DFT results

## orthorhombic perovskite CaHfO3, element: O, hole: whole
r2SCAN, with a whole hole results
first-inflection energy of the oxygen K absorption edge with a full 1s core hole: 532.4 eV
full-core-hole first-peak position in O 1s XAS: 532.9 eV
full-core-hole (FCH) O 1s photoabsorption cross section at the lowest-energy peak: 1.213 Mb
photon energy of the most intense O 1s NEXAFS resonance with a full core hole: 532.9 eV

## BaSrZr2O6 (space group I4mm), element: O, hole: whole
r2SCAN, with a whole hole results
first-inflection energy of the oxygen K absorption edge with a full 1s core hole: 532.4 eV
full-core-hole first-peak position in O 1s XAS: 532.8 eV
full-core-hole (FCH) O 1s photoabsorption cross section at the lowest-energy peak: 1.257 Mb
photon energy of the most intense O 1s NEXAFS resonance with a full core hole: 532.8 eV

## CuNbO3F (space group P-1), element: O, hole: whole
r2SCAN, with a whole hole results
first-inflection energy of the oxygen K absorption edge with a full 1s core hole: 529.2 eV
full-core-hole first-peak position in O 1s XAS: 530.94 eV
full-core-hole (FCH) O 1s photoabsorption cross section at the lowest-energy peak: 1.143 Mb
photon energy of the most intense O 1s NEXAFS resonance with a full core hole: 530.9 eV